{"compound": "single Ca atom on free-standing ML 1T-PtS2 with a top-bottom S vacancy pair at the shortest possible separation", "system": "at the highest point of the minimum-energy path through the sheet", "method": "r²SCAN+rVV10", "distance from the sheet's mid-plane [Å]": 1.88, "Bader charge of Ca [e]": 1.49, "Hirshfeld moment of Ca [μB]": 0.11, "net spin moment [μB]": 0.0, "shortest Ca-Pt distance [Å]": 2.80, "deformation energy of the sheet [eV]": 2.52}
{"compound": "graphene (free-standing) with a six-atom, single-ring hole whose 6 rim atoms each bear one F, plus one Si atom", "system": "where it comes down on the surface", "method": "r²SCAN+rVV10", "distance from the sheet's mid-plane [Å]": 1.85, "Bader charge of Si [e]": 1.11, "magnetic moment in the PAW sphere of Si [μB]": 0.00, "shortest distance from the guest Si to the sheet's C [Å]": 1.82, "largest displacement of an atom of the sheet [Å]": 0.48, "net spin moment [μB]": 0.00}
{"compound": "one F atom on free-standing graphene with a four-atom hole (one C and its three neighbours) whose 6 rim atoms each carry one H", "system": "at its deepest site", "method": "r²SCAN+rVV10", "distance from the sheet's mid-plane [Å]": 1.95, "Bader charge of F [e]": -0.62, "magnetic moment in the PAW sphere of F [μB]": 0.01, "shortest distance from the guest F to the sheet's C [Å]": 1.45, "largest displacement of an atom of the sheet [Å]": 0.38, "net spin moment [μB]": 1}
{"compound": "Re single atom on defective free-standing 1H-MoSe2 monolayer with a seven-atom vacancy (1 Mo + its 6 Se neighbours)", "system": "at the highest point of the minimum-energy path through the sheet", "method": "r²SCAN+rVV10", "distance from the sheet's mid-plane [Å]": 0.00, "Bader charge of Re [e]": 0.10, "Hirshfeld moment of Re [μB]": 0.06, "net spin moment [μB]": 1, "shortest Re-Mo distance [Å]": 2.38, "shortest Re-Se distance [Å]": 2.46}